Simulation summary

LAK predicts that YInTe$_2$ (space group R$\bar{3}$m, #166) has a calculated excess of the least direct gap over the band gap in LAK of 0.84 eV.